We ran PET-OMAD-S (machine-learned potential) on AlB₁₂InMg₄ (Immm, #71) and found that its mean atomic volume is 9.6 Å³ per atom. We ran DFT-PBEsol on a (010) slab of AsGaSn₂Y₂ (Amm2, #38) (4.4 Å film) (remark: doubtful) and found that its density of states within about 0.2 eV of the Fermi energy is 0.512 states/eV per atom. When the (100) surface of WGeSi (I4mm) (9.8 Å film) is calculated with DFT-PBEsol, the E_vac − EF is 4.88 eV. We ran PBE+D3(BJ) on a 2D sheet of MoS₂Se₂Ta (Pm, #6) (2 layers) and found that its E_vac − EF is 5.68 eV.